[r²SCAN] YbAg2 (space group Imma): ⟨q_Bader⟩(Yb) = 1.38 e, ⟨q_Bader⟩(Ag) = -0.69 e
[r²SCAN] Zr4CP2N (space group P-3m1): ⟨q_Bader⟩(Zr) = 1.83 e, ⟨q_Bader⟩(C) = -2.14 e, ⟨q_Bader⟩(P) = -1.61 e, ⟨q_Bader⟩(N) = -1.95 e
[r2SCAN+rVV10] strontium thorium iodide (SrThI6) (space group C2/c): ⟨q_Bader⟩(Sr) = 1.54 e, ⟨q_Bader⟩(Th) = 2.25 e, ⟨q_Bader⟩(I) = -0.63 e
[r²SCAN] defect chalcopyrite CdGa2S4 (space group I-4): ⟨q_Bader⟩(Cd) = 0.95 e, ⟨q_Bader⟩(Ga) = 1.32 e, ⟨q_Bader⟩(S) = -0.90 e